Computed values

PBE0-D3(BJ)/SMD//B3LYP-D4 gives the H₃PO₄-assisted hydrolysis of the Si–N bond of Si(NH₂)₂-NH in the Si(NH₂)₂NH(SiH₂NH)₃ ring (a silicon nitride cluster model) in aqueous solution (3 additional explicit water molecules, 1 M etchant, associative pathway, not the lowest path found) (remark: this method missed its lab check; ωB97M-V's Si-N barriers are far below those from measured etch rates) a Δ‡G at 25 °C (greatest increase from the reactants or any preceding local minimum) of 62.1 kJ/mol.
r2SCAN-D4/SMD//B3LYP-D4 predicts that the cleavage of the Si–O bond by aqueous F⁻ in the Si(OH)₃-OSi(OH)₂F cluster model of SiO₂ (3 additional explicit water molecules, 1 M etchant, associative mechanism) (remark: this method missed its lab check) has a Δ‡G at 25 °C (greatest increase from the reactants or any preceding local minimum) of 53.2 kJ/mol and a per-bond log10 TST rate (rate in s⁻¹) for 1 M etchant at T = 25 °C of 3.5.
ωB97M-V/C-PCM//B3LYP-D4 predicts that Si–Si bond cleavage by water in the Si cluster model Si(OH)₃-SiH(SiH₃)₂ in the aqueous phase (+3 explicit H2O, pure H2O, associative) (remark: this method missed its lab check) has a Δ‡G at 25 °C (greatest increase from the reactants or any preceding local minimum) of 92.4 kJ/mol and a log10(k_Eyring/s⁻¹) per bond at 25 °C in pure water of -3.4.
LC-ωPBE-D3(BJ)/SMD//B3LYP-D4 predicts that W–O bond cleavage in WO₂(OH)-OWO₂OH (a cluster model of WO₃) by HF₂⁻ in aqueous solution (6 additional explicit water molecules, 1 M etchant, pathway in which the metal first binds the incoming group) (remark: this method missed its lab check; the metal has fewer neighbors than in many solids, so may react far more easily than its film; the metal may hold too few waters; ωB97M-V's barriers on metals are below measured ones; forms with a further bridge, which can be much lower, were left out) has a Δ‡G at 25 °C (greatest increase from the reactants or any preceding local minimum) of 53.2 kJ/mol and a per-bond log10 TST rate (rate in s⁻¹) for 1 M etchant at T = 25 °C of 3.5.
ωB97M-V/C-PCM//B3LYP-D4 gives Si–N bond cleavage by aqueous OH⁻ in the silicon nitride cluster model Si(NH₂)₂(OH)-NHSiH₃ (4 additional explicit water molecules, 1 M etchant, associative mechanism) (remark: this method missed its lab check; ωB97M-V's Si-N barriers are far below those from measured etch rates) a Δ‡G at 25 °C (greatest increase from the reactants or any preceding local minimum) of 59.6 kJ/mol and a per-bond log10 TST rate (rate in s⁻¹) for 1 M etchant at T = 25 °C of 2.3.
PBE0-D3(BJ)/SMD//B3LYP-D4 gives the reaction in water in which H₂O₂, acting with the F⁻ anion, oxidizes the Si–Ge bond of Si(OH)₃-GeH₃ (a molecular model of SiGe) (extra explicit H2O: 3, etchant: 1 M and preassociated, oxidation: multistep) (remark: this method missed its lab check; ωB97M-V's barriers for Ge and SiGe are far above those from measured etch rates) a Δ‡G at 25 °C (greatest increase from the reactants or any preceding local minimum) of 47.7 kJ/mol and a log₁₀(k_TST/s⁻¹) per bond (25 °C, [preassociated etchant] = 1 M) of 4.4.
PBE0-D3(BJ)/SMD//B3LYP-D4 predicts that the aqueous cleavage of the Si-O bond of Si(CH3)(OH)2-OSiH3 (a cluster model of a low-k organosilicate) by acid hydrolysis with H3O⁺ (no further explicit waters, etchant at 1 mol/L, associative path) (remark: this method missed its lab check; with so few waters the barrier may be far off) has a Δ‡G at 25 °C (greatest increase from the reactants or any preceding local minimum) of 80.0 kJ/mol and a per-bond log10 TST rate (rate in s⁻¹) for 1 M etchant at T = 25 °C of -1.2.
LC-ωPBE-D3(BJ)/SMD//B3LYP-D4 gives the aqueous cleavage of the Si-N bond of Si(OH)3-NHSiH3 (a cluster model of silicon nitride) by OH⁻ (2 further explicit waters, etchant at 1 mol/L, an alternative to the lowest path found, associative path) (remark: this method missed its lab check; ωB97M-V's Si-N barriers are far below those from measured etch rates) a Δ‡G at 25 °C (greatest increase from the reactants or any preceding local minimum) of 58.2 kJ/mol.
LC-ωPBE-D3(BJ)/SMD//B3LYP-D4 gives the aqueous oxidation of the Ge-Si bond of Ge(SiH3)(OH)2-SiH3 (a cluster model of SiGe) by H2O2 with NH3 (3 further explicit waters, etchant at 1 mol/L, its parts already together, an alternative to the lowest path found, multistep oxidation) (remark: this method missed its lab check; ωB97M-V's barriers for Ge and SiGe are far above those from measured etch rates) a Δ‡G at 25 °C (greatest increase from the reactants or any preceding local minimum) of 80.5 kJ/mol.
ωB97M-V/C-PCM//B3LYP-D4 gives the aqueous cleavage of the Si-O bond of Si(CH3)3-OSiH3 (a cluster model of a low-k organosilicate) by H3PO4 with H3O⁺ (3 further explicit waters, etchant at 1 mol/L, its parts already together, direct path with no adduct) (remark: this method missed its lab check) a Δ‡G at 25 °C (greatest increase from the reactants or any preceding local minimum) of 98.2 kJ/mol and a log₁₀(k_TST/s⁻¹) per bond (25 °C, [preassociated etchant] = 1 M) of -4.4.
r2SCAN-D4/SMD//B3LYP-D4 predicts that Si–O bond cleavage in Si(OH)₂F-OSiH₃ (a cluster model of SiO₂) by HF₂⁻ in aqueous solution (4 additional explicit water molecules, 1 M etchant, associative mechanism) (remark: this method missed its lab check) has a Δ‡G at 25 °C (greatest increase from the reactants or any preceding local minimum) of 24.4 kJ/mol and a per-bond log10 TST rate (rate in s⁻¹) for 1 M etchant at T = 25 °C of 8.5.
ωB97M-V/C-PCM//B3LYP-D4 predicts that Si–C bond cleavage by HF in the low-k organosilicate cluster model Si(OH)₃-CH₃ in aqueous solution (1 further explicit water, etchant at 1 mol/L, an alternative to the lowest path found, dissociative path) (remark: this method missed its lab check; rough, as a constrained structure stands in for a saddle) has a Δ‡G at 25 °C (greatest increase from the reactants or any preceding local minimum) of 189.9 kJ/mol.
r2SCAN-D4/SMD//B3LYP-D4 predicts that the aqueous oxidation of the Si-Si bond of SiHF2-SiH3 (a cluster model of silicon) by ClO⁻ (3 further explicit waters, etchant at 1 mol/L, multistep oxidation) (remark: this method missed its lab check; another path, with a much lower barrier, may be taken instead; a deeper minimum may come first, from which it would be higher; rough, as its top isn't a saddle; only the oxidant's O transfer was searched, and its Cl transfer may be much faster) has a Δ‡G at 25 °C (greatest increase from the reactants or any preceding local minimum) of 32.5 kJ/mol and a per-bond log10 TST rate (rate in s⁻¹) for 1 M etchant at T = 25 °C of 7.1.
r2SCAN-D4/SMD//B3LYP-D4 gives the Si(OSiH₃)₃-OH + H2O Si-O bond-cleavage step in water with NH₄⁺ help, on a cluster model of SiO₂ (3 additional explicit water molecules, 1 M etchant, associative mechanism) (remark: this method missed its lab check) a Δ‡G at 25 °C (greatest increase from the reactants or any preceding local minimum) of 77.3 kJ/mol and a per-bond log10 TST rate (rate in s⁻¹) for 1 M etchant at T = 25 °C of -0.8.
PBE0-D3(BJ)/SMD//B3LYP-D4 gives HF₂⁻-mediated Ge–O bond cleavage in Ge(GeH₃)(OH)₂–OGeH₃ in water, a cluster model of germanium's native oxide (3 additional explicit water molecules, 1 M etchant, associative mechanism) (remark: this method missed its lab check) a Δ‡G at 25 °C (greatest increase from the reactants or any preceding local minimum) of 49.3 kJ/mol and a per-bond log10 TST rate (rate in s⁻¹) for 1 M etchant at T = 25 °C of 4.2.
ωB97M-V/SMD//B3LYP-D4 gives the combined attack of HF and H₃O⁺ on an Y(OH)F(H₂O)-OY(OH)₂(H₂O) cluster representing Y₂O₃ with Y–O bond rupture in aqueous medium (microsolvated by 3 additional waters, etchant at 1 mol L⁻¹ with its components already associated, alternative to the lowest-energy path found, new group first adds to the metal) (remark: this method missed its lab check; the metal has fewer neighbors than in many solids, so may react far more easily than its film; the metal may hold too few waters; ωB97M-V's barriers on metals are below measured ones; forms with a further bridge, which can be much lower, were left out) a Δ‡G at 25 °C (greatest increase from the reactants or any preceding local minimum) of 55.8 kJ/mol.
LC-ωPBE-D3(BJ)/SMD//B3LYP-D4 predicts that the aqueous-phase Si–O bond cleavage of Si(NH₂)₃–OSiH₃ (silicon oxynitride cluster) by F⁻ in the presence of NH₄⁺ (with 3 extra water molecules treated explicitly, 1 mol L⁻¹ preassembled etchant, via an associative pathway) (remark: this method missed its lab check; probably overstates the barrier, as another protonated group would leave first) has a Gibbs energy of activation at 25 °C taken as the largest increase from the reactants or any preceding minimum on or off the reaction path of 66.7 kJ/mol and a log₁₀(k_TST/s⁻¹) per bond (25 °C, [preassociated etchant] = 1 M) of 1.1.
r2SCAN-D4/SMD//B3LYP-D4 predicts that the silicon nitride wet-etch step in which H2O cleaves the Si-N bond of the model cluster Si(OH)₃-NHSiH₃ in aqueous solution (without additional explicit water molecules, etchant 1 mol L⁻¹, direct path (no adduct)) (remark: this method missed its lab check; ωB97M-V's Si-N barriers are far below those from measured etch rates) has a Δ‡G at 25 °C (greatest increase from the reactants or any preceding local minimum) of 121.1 kJ/mol and a log10(k_Eyring/s⁻¹) per bond at 25 °C in pure water of -8.4.
PBE0-D3(BJ)/SMD//B3LYP-D4 predicts that hydrolytic cleavage of the silicon–oxygen bond of the SiO₂ model compound Si(OSiH₃)F₂-OSiH₃ by H2O in an aqueous medium (+6 explicit H2O, pure H2O, associative) (remark: this method missed its lab check) has a Δ‡G at 25 °C (greatest increase from the reactants or any preceding local minimum) of 45.1 kJ/mol and a log10(k_Eyring/s⁻¹) per bond at 25 °C in pure water of 4.9.
r2SCAN-D4/SMD//B3LYP-D4 predicts that aqueous-phase scission of the germanium–oxygen bond in Ge(SiH₃)₃-OH (a molecular model for SiGe) by HF (adduct-free direct pathway, 1 M etchant, 3 added explicit waters) (remark: this method missed its lab check) has a Δ‡G at 25 °C (greatest increase from the reactants or any preceding local minimum) of 60.8 kJ/mol and a per-bond log10 TST rate (rate in s⁻¹) for 1 M etchant at T = 25 °C of 2.1.
ωB97M-V/SMD//B3LYP-D4 predicts that the wet-etch step in which HF, together with H₃PO₄, breaks the Si-O bond of Si(OH)₂F-OH in water (with 3 extra water molecules treated explicitly, 1 mol L⁻¹ preassembled etchant, via an associative pathway) (remark: this method missed its lab check) has a Δ‡G at 25 °C (greatest increase from the reactants or any preceding local minimum) of 43.9 kJ/mol and a log₁₀(k_TST/s⁻¹) per bond (25 °C, [preassociated etchant] = 1 M) of 5.1.
PBE0-D3(BJ)/SMD//B3LYP-D4 predicts that aqueous oxidation of a corner SiF-Si linkage in an H-terminated 10-atom Si cluster that represents the (111) surface, by the HO₂⁻ ion (stepwise oxidation mechanism, 3 additional explicit waters, etchant concentration 1 mol/L) (remark: this method missed its lab check) has a Gibbs energy of activation at 25 °C taken as the largest increase from the reactants or any preceding minimum on or off the reaction path of 48.4 kJ/mol and a per-bond log10 TST rate (rate in s⁻¹) for 1 M etchant at T = 25 °C of 4.3.
ωB97M-V/SMD//B3LYP-D4 predicts that the aqueous cleavage of the Ga-O bond of Ga(OH)2(H2O)-OSn(OH)3 (a cluster model of an oxide of In, Ga, Zn or Sn, such as IGZO or ITO) by H2O2 (keeping its O-O bond) (with 3 extra explicit water molecules and 1 M etchant, via a direct route with no adduct, other than the lowest route identified) (remark: this method missed its lab check; the metal has fewer neighbors than in many solids, so may react far more easily than its film; the metal may hold too few waters; ωB97M-V's barriers on metals are below measured ones; forms with a further bridge, which can be much lower, were left out) has a Δ‡G at 25 °C (greatest increase from the reactants or any preceding local minimum) of 50.7 kJ/mol.
ωB97M-V/C-PCM//B3LYP-D4 gives Si–Sn bond cleavage in SiH₂(OH)-SnH₃ (a cluster model of SiGeSn) by HF₂⁻ in aqueous solution (3 additional explicit water molecules, 1 M etchant, associative mechanism) (remark: this method missed its lab check; rough, as its top isn't a saddle) a Δ‡G at 25 °C (greatest increase from the reactants or any preceding local minimum) of 41.6 kJ/mol and a per-bond log10 TST rate (rate in s⁻¹) for 1 M etchant at T = 25 °C of 5.5.
ωB97M-V/C-PCM//B3LYP-D4 predicts that the aqueous cleavage of the Si-N bond of Si(NH2)(OH)2-NHSiH3 (a cluster model of silicon nitride) by H2F3⁻ (3 further explicit waters, etchant at 1 mol/L, associative path) (remark: this method missed its lab check; probably overstates the barrier, as another protonated group would leave first; ωB97M-V's Si-N barriers are far below those from measured etch rates) has a Δ‡G at 25 °C (greatest increase from the reactants or any preceding local minimum) of 43.2 kJ/mol and a per-bond log10 TST rate (rate in s⁻¹) for 1 M etchant at T = 25 °C of 5.2.
r2SCAN-D4/SMD//B3LYP-D4 gives NH₄⁺-assisted cleavage by F⁻ of the Ge–Si bond in a Ge(SiH₃)₃-SiH₃ cluster representing SiGe in water (3 additional explicit water molecules, 1 M preassociated etchant, direct pathway without an adduct, not the lowest pathway found) (remark: this method missed its lab check; ωB97M-V's barriers for Ge and SiGe are far above those from measured etch rates) a Δ‡G at 25 °C (greatest increase from the reactants or any preceding local minimum) of 194.5 kJ/mol.
LC-ωPBE-D3(BJ)/SMD//B3LYP-D4 gives the aqueous cleavage of the Si-H bond of SiH-H on an edge of a ten-atom cage cut from silicon and capped with H, as on a (100) face (a cluster model of silicon) by water (helped by H3PO4) (adduct-free direct pathway, 1 M etchant, 3 added explicit waters) (remark: this method missed its lab check) a Δ‡G at 25 °C (greatest increase from the reactants or any preceding local minimum) of 134.6 kJ/mol and a per-bond log10 TST rate (rate in s⁻¹) for 1 M etchant at T = 25 °C of -10.8.
DLPNO-CCSD(T)/CBS//B3LYP-D4 plus ωB97M-V/SMD solvation gives Si–N bond cleavage by aqueous HF₂⁻ in the silicon nitride cluster model SiF₃-NHSiH₃ (cluster-continuum, 1 added explicit waters, etchant at 1 M, addition–elimination via an adduct) (remark: this method missed its lab check; with so few waters the barrier may be far off; ωB97M-V's Si-N barriers are far below those from measured etch rates) a Δ‡G at 25 °C (greatest increase from the reactants or any preceding local minimum) of 37.8 kJ/mol and a per-bond log10 TST rate (rate in s⁻¹) for 1 M etchant at T = 25 °C of 6.2.
PBE0-D3(BJ)/SMD//B3LYP-D4 gives the aqueous cleavage of the Si-C bond of Si(OH)F2-CH2SiH3 (a cluster model of SiC or SiCO) by OH⁻ with N(CH3)4⁺ (with 3 extra water molecules treated explicitly, 1 mol L⁻¹ preassembled etchant, via an associative pathway) (remark: this method missed its lab check) a Δ‡G at 25 °C (greatest increase from the reactants or any preceding local minimum) of 119.9 kJ/mol and a log₁₀(k_TST/s⁻¹) per bond (25 °C, [preassociated etchant] = 1 M) of -8.2.
ωB97M-V/C-PCM//B3LYP-D4 gives aqueous-phase scission of the indium–arsenic bond in In(OH)₂(H₂O)-AsH₂ (a molecular model for InAs) by HF (microsolvated by 4 additional H2O, etchant at 1 M, associative route (new group binds the metal first), not the lowest identified) (remark: this method missed its lab check; the metal has fewer neighbors than in many solids, so may react far more easily than its film; the metal may hold too few waters; ωB97M-V's barriers on metals are below measured ones) a Δ‡G at 25 °C (greatest increase from the reactants or any preceding local minimum) of 108.4 kJ/mol.
r2SCAN-D4/SMD//B3LYP-D4 predicts that the aqueous-phase Si–N bond cleavage of Si(OSiH₃)₃–NHSiH₃ (silicon oxynitride cluster) by HF₂⁻ in the presence of NH₄⁺ (with 3 extra water molecules treated explicitly, 1 mol L⁻¹ preassembled etchant, via an associative pathway) (remark: this method missed its lab check; ωB97M-V's Si-N barriers are far below those from measured etch rates) has a Δ‡G at 25 °C (greatest increase from the reactants or any preceding local minimum) of 45.6 kJ/mol and a log₁₀(k_TST/s⁻¹) per bond (25 °C, [preassociated etchant] = 1 M) of 4.8.
ωB97M-V/SMD//B3LYP-D4 gives the hydrolysis of the Si–Br bond in Si(SiH₃)₃–Br (a cluster model of halogen-etched silicon) in aqueous solution (+2 explicit H2O, pure H2O, associative) (remark: this method missed its lab check; rough, as its top isn't a saddle) a Δ‡G at 25 °C (greatest increase from the reactants or any preceding local minimum) of 25.4 kJ/mol and a log10(k_Eyring/s⁻¹) per bond at 25 °C in pure water of 8.3.